pair of neutral H and Rb atoms in vacuum, lowest electronic state found, head-on collision, by centre-of-mass energy
functional: scalar-relativistic r2SCAN
remark: not checked against measurements
r_min(E = 1 eV): 1.508 angstrom
r_min(E = 3 eV): 1.341 angstrom
r_min(E = 10 eV): 1.048 angstrom
r_min(E = 30 eV): 0.762 angstrom
r_min(E = 100 eV): 0.507 angstrom
r_min(E = 300 eV): 0.3134 angstrom

pair of neutral Ga and Bi atoms in vacuum, lowest electronic state found, head-on collision, by centre-of-mass energy
functional: scalar-relativistic PBE0
remark: not checked against measurements
r_min(E = 300 eV): 0.931 angstrom
r_min(E = 1000 eV): 0.689 angstrom
r_min(E = 3000 eV): 0.506 angstrom

an isolated pair of neutral Li and K atoms, lowest electronic state found, head-on collision, by centre-of-mass energy
functional: scalar-relativistic CCSD(T)
remark: not checked against measurements
r_min(E = 1000 eV): 0.2439 angstrom
r_min(E = 3000 eV): 0.1283 angstrom

an isolated pair of neutral Cl and Cr atoms, lowest electronic state found, head-on collision, by centre-of-mass energy
functional: scalar-relativistic PBE0
remark: not checked against measurements
r_min(E = 1000 eV): 0.4707 angstrom
r_min(E = 3000 eV): 0.3113 angstrom

pair of neutral Sr and Hg atoms in vacuum, lowest electronic state found, head-on collision, by centre-of-mass energy
functional: scalar-relativistic MP2
remark: not checked against measurements
r_min(E = 1 eV): 2.644 angstrom
r_min(E = 3 eV): 2.308 angstrom
r_min(E = 10 eV): 1.895 angstrom
r_min(E = 30 eV): 1.551 angstrom
r_min(E = 100 eV): 1.229 angstrom
r_min(E = 300 eV): 0.973 angstrom

pair of neutral Rb and Lu atoms in vacuum, lowest electronic state found, head-on collision, by centre-of-mass energy
functional: scalar-relativistic r2SCAN
remark: not checked against measurements
r_min(E = 1000 eV): 0.683 angstrom
r_min(E = 3000 eV): 0.505 angstrom

pair of neutral Ni and Y atoms in vacuum, lowest electronic state found, head-on collision, by centre-of-mass energy
functional: scalar-relativistic ωB97M-V
remark: not checked against measurements
r_min(E = 1 eV): 1.696 angstrom
r_min(E = 3 eV): 1.602 angstrom
r_min(E = 10 eV): 1.436 angstrom
r_min(E = 30 eV): 1.243 angstrom
r_min(E = 100 eV): 1.007 angstrom
r_min(E = 300 eV): 0.800 angstrom

an isolated pair of neutral B and Sb atoms, lowest electronic state found, head-on collision, by centre-of-mass energy
functional: scalar-relativistic CCSD(T)
remark: not checked against measurements
r_min(E = 1 eV): 1.582 angstrom
r_min(E = 3 eV): 1.500 angstrom
r_min(E = 10 eV): 1.332 angstrom
r_min(E = 30 eV): 1.108 angstrom
r_min(E = 100 eV): 0.834 angstrom
r_min(E = 300 eV): 0.616 angstrom

an isolated pair of neutral Cr and Ge atoms, lowest electronic state found, head-on collision, by centre-of-mass energy
functional: scalar-relativistic LDA
remark: not checked against measurements
r_min(E = 1000 eV): 0.534 angstrom
r_min(E = 3000 eV): 0.3772 angstrom

pair of neutral S and As atoms in vacuum, lowest electronic state found, head-on collision, by centre-of-mass energy
functional: scalar-relativistic CCSD(T)
remark: not checked against measurements
r_min(E = 1000 eV): 0.509 angstrom

pair of neutral Au and Pb atoms in vacuum, lowest electronic state found, head-on collision, by centre-of-mass energy
functional: scalar-relativistic r2SCAN
remark: not checked against measurements
r_min(E = 300 eV): 1.066 angstrom
r_min(E = 1000 eV): 0.808 angstrom
r_min(E = 3000 eV): 0.605 angstrom

pair of neutral Na and Os atoms in vacuum, lowest electronic state found, head-on collision, by centre-of-mass energy
functional: scalar-relativistic MP2
remark: not checked against measurements
r_min(E = 300 eV): 0.752 angstrom
r_min(E = 1000 eV): 0.533 angstrom

pair of neutral Pd and Xe atoms in vacuum, lowest electronic state found, head-on collision, by centre-of-mass energy
functional: scalar-relativistic ωB97M-V
remark: not checked against measurements
r_min(E = 1 eV): 2.134 angstrom
r_min(E = 3 eV): 1.975 angstrom
r_min(E = 10 eV): 1.746 angstrom
r_min(E = 30 eV): 1.504 angstrom
r_min(E = 100 eV): 1.230 angstrom
r_min(E = 300 eV): 0.987 angstrom

pair of neutral Al and P atoms in vacuum, lowest electronic state found, head-on collision, by centre-of-mass energy
functional: scalar-relativistic LDA
remark: not checked against measurements
r_min(E = 1000 eV): 0.3899 angstrom
r_min(E = 3000 eV): 0.2377 angstrom

pair of neutral I and Xe atoms in vacuum, lowest electronic state found, head-on collision, by centre-of-mass energy
functional: scalar-relativistic Hartree-Fock
remark: not checked against measurements
r_min(E = 1000 eV): 0.758 angstrom
r_min(E = 3000 eV): 0.540 angstrom

pair of neutral F and Kr atoms in vacuum, lowest electronic state found, head-on collision, by centre-of-mass energy
functional: scalar-relativistic r2SCAN
remark: not checked against measurements
r_min(E = 1000 eV): 0.4354 angstrom
r_min(E = 3000 eV): 0.284 angstrom

pair of neutral C and Br atoms in vacuum, lowest electronic state found, head-on collision, by centre-of-mass energy
functional: scalar-relativistic ωB97M-V
remark: not checked against measurements
r_min(E = 1 eV): 1.379 angstrom
r_min(E = 3 eV): 1.324 angstrom
r_min(E = 10 eV): 1.204 angstrom
r_min(E = 30 eV): 1.037 angstrom
r_min(E = 100 eV): 0.808 angstrom
r_min(E = 300 eV): 0.579 angstrom

an isolated pair of neutral As and Bi atoms, lowest electronic state found, head-on collision, by centre-of-mass energy
functional: scalar-relativistic r2SCAN
remark: not checked against measurements; lacks spin-orbit coupling, which matters here
r_min(E = 1 eV): 1.915 angstrom
r_min(E = 3 eV): 1.842 angstrom
r_min(E = 10 eV): 1.683 angstrom
r_min(E = 30 eV): 1.468 angstrom
r_min(E = 100 eV): 1.192 angstrom

pair of neutral Li and Cd atoms in vacuum, lowest electronic state found, head-on collision, by centre-of-mass energy
functional: scalar-relativistic MP2
remark: not checked against measurements
r_min(E = 1000 eV): 0.3279 angstrom
r_min(E = 3000 eV): 0.1952 angstrom

pair of neutral V and I atoms in vacuum, lowest electronic state found, head-on collision, by centre-of-mass energy
functional: scalar-relativistic LDA
remark: not checked against measurements
r_min(E = 1000 eV): 0.613 angstrom
r_min(E = 3000 eV): 0.4323 angstrom

pair of neutral B and Xe atoms in vacuum, lowest electronic state found, head-on collision, by centre-of-mass energy
functional: scalar-relativistic MP2
remark: not checked against measurements
r_min(E = 1 eV): 2.178 angstrom
r_min(E = 3 eV): 1.830 angstrom
r_min(E = 10 eV): 1.493 angstrom
r_min(E = 30 eV): 1.211 angstrom
r_min(E = 100 eV): 0.896 angstrom
r_min(E = 1000 eV): 0.4144 angstrom

an isolated pair of neutral K and Au atoms, lowest electronic state found, head-on collision, by centre-of-mass energy
functional: scalar-relativistic CCSD(T)
remark: not checked against measurements
r_min(E = 1000 eV): 0.627 angstrom
r_min(E = 3000 eV): 0.4418 angstrom

pair of neutral As and Br atoms in vacuum, lowest electronic state found, head-on collision, by centre-of-mass energy
functional: scalar-relativistic PBE0
remark: not checked against measurements
r_min(E = 1 eV): 1.793 angstrom
r_min(E = 3 eV): 1.716 angstrom
r_min(E = 10 eV): 1.559 angstrom
r_min(E = 30 eV): 1.348 angstrom
r_min(E = 100 eV): 1.070 angstrom
r_min(E = 300 eV): 0.824 angstrom

an isolated pair of neutral Se and Hf atoms, lowest electronic state found, head-on collision, by centre-of-mass energy
functional: scalar-relativistic CCSD(T)
remark: not checked against measurements; lacks spin-orbit coupling, which matters here
r_min(E = 1 eV): 1.791 angstrom
r_min(E = 3 eV): 1.738 angstrom
r_min(E = 10 eV): 1.614 angstrom
r_min(E = 30 eV): 1.422 angstrom
r_min(E = 300 eV): 0.905 angstrom

pair of neutral As and Rb atoms in vacuum, lowest electronic state found, head-on collision, by centre-of-mass energy
functional: scalar-relativistic r2SCAN
remark: not checked against measurements
r_min(E = 1000 eV): 0.615 angstrom
r_min(E = 3000 eV): 0.4305 angstrom

free pair of neutral silicon atoms, lowest electronic state found, head-on collision, by centre-of-mass energy
functional: scalar-relativistic MP2
remark: not checked against measurements
r_min(E = 1 eV): 1.617 angstrom
r_min(E = 3 eV): 1.539 angstrom
r_min(E = 10 eV): 1.373 angstrom
r_min(E = 30 eV): 1.135 angstrom
r_min(E = 100 eV): 0.833 angstrom
r_min(E = 300 eV): 0.606 angstrom

pair of neutral Se and Pt atoms in vacuum, lowest electronic state found, head-on collision, by centre-of-mass energy
functional: scalar-relativistic ωB97M-V
remark: not checked against measurements
r_min(E = 300 eV): 0.927 angstrom
r_min(E = 1000 eV): 0.686 angstrom
r_min(E = 3000 eV): 0.507 angstrom

an isolated pair of neutral Pt and Hg atoms, lowest electronic state found, head-on collision, by centre-of-mass energy
functional: scalar-relativistic Hartree-Fock
remark: not checked against measurements
r_min(E = 300 eV): 1.044 angstrom
r_min(E = 1000 eV): 0.793 angstrom
r_min(E = 3000 eV): 0.597 angstrom

pair of neutral Be and Cs atoms in vacuum, lowest electronic state found, head-on collision, by centre-of-mass energy
functional: scalar-relativistic CCSD(T)
remark: not checked against measurements
r_min(E = 1 eV): 2.525 angstrom
r_min(E = 3 eV): 2.051 angstrom
r_min(E = 10 eV): 1.545 angstrom
r_min(E = 30 eV): 1.211 angstrom
r_min(E = 100 eV): 0.865 angstrom
r_min(E = 300 eV): 0.608 angstrom

an isolated pair of neutral C and Tl atoms, lowest electronic state found, head-on collision, by centre-of-mass energy
functional: scalar-relativistic PBE0
remark: not checked against measurements
r_min(E = 300 eV): 0.671 angstrom
r_min(E = 1000 eV): 0.4609 angstrom
r_min(E = 3000 eV): 0.3051 angstrom

pair of neutral Ne and Ba atoms in vacuum, lowest electronic state found, head-on collision, by centre-of-mass energy
functional: scalar-relativistic MP2
remark: not checked against measurements
r_min(E = 1 eV): 2.251 angstrom
r_min(E = 3 eV): 1.941 angstrom
r_min(E = 10 eV): 1.610 angstrom
r_min(E = 30 eV): 1.294 angstrom
r_min(E = 100 eV): 0.985 angstrom
r_min(E = 300 eV): 0.752 angstrom

pair of neutral Br and Sb atoms in vacuum, lowest electronic state found, head-on collision, by centre-of-mass energy
functional: scalar-relativistic ωB97M-V
remark: not checked against measurements
r_min(E = 1 eV): 1.957 angstrom
r_min(E = 3 eV): 1.875 angstrom
r_min(E = 10 eV): 1.704 angstrom
r_min(E = 30 eV): 1.477 angstrom
r_min(E = 100 eV): 1.181 angstrom
r_min(E = 300 eV): 0.924 angstrom